DFT results

MS2 predicts that Si3C2Ge [P3m1] has an electronic density of states near the Fermi level (within about 0.4 eV) of 0.229 states/eV per atom.